{"compound": "hexagonal La2O3", "space_group": "P-3m1", "system": "F on O's site next to Zr on La's site, charge +1, spin 1/2, on the O site with 6 La at a mean 2.73 Å, about C1 symmetry, nucleus: La with 7 O at 2.37 to 2.97 Å, 3.57 Å from the atom with the most spin", "method": "PBEsol on HSE06 geometries", "Voronoi spin population of the atom [electrons]": 0.071}
{"compound": "monoclinic HfO₂", "system": "fluorine-niobium pair (F_O–Nb_Hf), charge -1, spin 1/2, on the O site with 3 Hf at a mean 2.08 Å, about C1 symmetry, nucleus: Hf with 7 O at 2.04 to 2.29 Å, 3.31 Å from the atom with the most spin", "method": "DD-PBE0 on HSE06 geometries", "remark": "this charge is never the stable one", "Voronoi spin population of the atom [electrons]": -0.004}
{"compound": "4H-SiC", "system": "fluorine-on-carbon substitution complexed with a vanadium-on-silicon substitution, 4H polytype, charge 0, spin 1, on the hexagonal site of Si and the quasi-cubic site of C, about Cs symmetry, nucleus: Si with 4 C at 1.86 to 1.89 Å, 3.05 Å from the atom with the most spin, mean of 2 alike", "method": "HSE06", "Voronoi spin population of the atom [electrons]": 0.005, "s-projected spin magnetization within the atom's PAW sphere [electrons]": 0.001, "p-orbital spin population in the atom's PAW sphere [electrons]": 0.002}
{"compound": "HfZrO₄", "space_group": "Pc", "system": "gallium-tungsten pair (Ga_Hf–W_Hf), polar orthorhombic phase, Hf and Zr in alternate (001) planes, charge -1, spin 1, about C1 symmetry, nucleus: Hf with 7 O at 2.04 to 2.26 Å, 3.53 Å from the atom with the most spin", "method": "PBEsol on HSE06 geometries", "Voronoi spin population of the atom [electrons]": 0.005}
{"compound": "rutile SnO2", "space_group": "P42/mnm", "system": "Cu on Sn's site, charge 0, spin 3/2, about C2v symmetry, nucleus: Sn with 6 O at 2.05 to 2.08 Å, 3.69 Å from the atom with the most spin, mean of 4 alike", "method": "HSE06", "remark": "the ground state is unsure", "Voronoi spin population of the atom [electrons]": 0.001, "s-projected spin magnetization within the atom's PAW sphere [electrons]": -0.001, "p-orbital spin population in the atom's PAW sphere [electrons]": 0.001, "atomic d spin population ρd (PAW sphere) [electrons]": 0.003, "Nf↑ − Nf↓ in the atom's PAW sphere [electrons]": 0.001}
{"compound": "monoclinic ZrO₂", "system": "nitrogen-titanium pair (N_O–Ti_Zr), charge +2, spin 1/2, on the O site with 3 Zr at a mean 2.09 Å, about C1 symmetry, nucleus: Ti with 6 O at 1.92 to 2.28 Å and 1 N at 2.02 Å, part of the defect, 2.02 Å from the atom with the most spin", "method": "PBEsol on HSE06 geometries", "Voronoi spin population of the atom [electrons]": -0.024}